Calculated properties

With DFT (PBEsol), we obtain for Li<sub>2</sub>CdGeSe<sub>2</sub>Te<sub>2</sub> (space group Fmm2) a V/N of 27 Å³/atom. With DFT (LDA), we obtain for BaSrCa<sub>2</sub>Zn<sub>4</sub>Ge<sub>4</sub> (space group C2/m) a mean density of states in a window of roughly ±0.4 eV centred on E<sub>F</sub> of 0.217 states/eV per atom.